DFT results

## A15 Mo3Ge [Pm-3n, cubic], Sr_Mo defect, 1 out of 24
r²SCAN+SOC results
remark: doubtful: it includes the strain energy of another functional's geometry
substitution energy: 4.36 eV

## Mg2Pt9Ag intermetallic [P4/mmm, tetragonal], Zn_Mg defect, 1 out of 4
r²SCAN results
substitution energy: 1.06 eV

## scandium cobalt aluminum germanide (Sc2CoAl4Ge2) [I4/mmm, tetragonal], In_Ge defect, 1 out of 8
GGA-PBEsol results
substitution energy: 1.04 eV

## Zn2AlNO2 [Cmc21], Cu substituting for Zn, 1 in 12
GGA-PBEsol results
substitution energy: 2.45 eV

## AlB2-type niobium diboride [P6/mmm, hexagonal], Pt_Nb defect, 1 out of 8
vdW-DF-C09 results
remark: doubtful: it includes the strain energy of another functional's geometry
substitution energy: 4.10 eV

## In5Ga3P4As4 [R3m, rhombohedral], Si_P defect (site 3 of 4), 1 out of 12
MACE-MPA-0+D3(BJ) (machine-learned potential) results
substitution energy: 1.27 eV

## ThCuAsO [P4/nmm], Y substituting for Th, 1 in 8
HSE results
remark: doubtful: it includes the strain energy of another functional's geometry
substitution energy: 0.55 eV

## NaFeSO4F [P-1, triclinic], Se_O defect (site 4 of 4), 1 out of 16
mBEEF results
remark: doubtful: it includes the strain energy of another functional's geometry
substitution energy: 3.87 eV

## AgCu2Al4 intermetallic [I4mm, tetragonal], Mn_Cu defect (next to 8 Al and 4 Cu), 1 out of 10
PET-OMat-S (machine-learned potential) results
substitution energy: -0.08 eV

## CaAl2O4 (monocalcium aluminate) [P21/m, monoclinic], H_O defect (site 3 of 4), 1 out of 16
GGA-PBEsol results
substitution energy: 7.26 eV

## InGa5P3As3 [Pmm2, orthorhombic], Sn_As defect (site 1 of 2), 1 out of 6
r²SCAN results
substitution energy: 1.85 eV

## CaPt4Ga6 intermetallic [P-6m2, hexagonal], Si_Ga defect (5-fold site), 1 out of 18
GGA-PBEsol results
substitution energy: -0.16 eV